With GGA-PBEsol, we obtain for Ti3ZrSi4 (Pmmm, No. 47) a lattice parameter a of 3.687 Å, a b-axis lattice constant of 4.253 Å, a c of 7.641 Å, a ρ of 4.812 g/cm³, a mean nearest-neighbour (NN) spacing of 2.631 Å and a minimum first-shell distance around Si of 2.599 Å.

With PBE+U, we obtain for EuB2Se4 (R-3, No. 148) a lattice parameter a of 9.201 Å and a c of 22.99 Å.

With r2SCAN meta-GGA, we obtain for calcite CaCO3 (+1.6% biaxial strain parallel to (0001)) a lattice parameter a of 5.102 Å, a c of 16.59 Å, a ρ of 2.667 g/cm³, a mean nearest-neighbour (NN) spacing of 1.510 Å, a minimum first-shell distance around O of 1.293 Å and a longest center-to-vertex distance in the O coordination polyhedron of 1.293 Å. In experiments on unstrained CaCO3 (calcite, R-3c), a = 4.99, c = 17 Å and the density is 2.71 g/cm³ (298 K).

Calculations on LuGe2 (Cmmm, No. 65) (+2% biaxial strain parallel to (100)) with r2SCAN meta-GGA yield a lattice parameter a of 3.826 Å, a b-axis lattice constant of 16.06 Å, a c of 4.022 Å, a ρ of 8.606 g/cm³, a mean nearest-neighbour (NN) spacing of 2.740 Å and a minimum first-shell distance around Ge of 2.510 Å.